Simulation summary

At the DFT-r2SCAN level, orthorhombic ZrY2O5 [Pnma] shows a density of 6.15 g/cm³, an energy above competing phases of 30 meV/atom and a cohesive energy of 7.34 eV/atom.

At the DFT-r2SCAN level, monoclinic Ta2Ti4O13 (001) [C2/m] (on: cation) shows an adsorption energy of H2O on a metal or metalloid ion of -0.64 eV, an adsorption energy of NH3 on a metal or metalloid ion of -0.79 eV and an adsorption energy of H2O on a metal or metalloid ion less that of NH3 of 0.15 eV.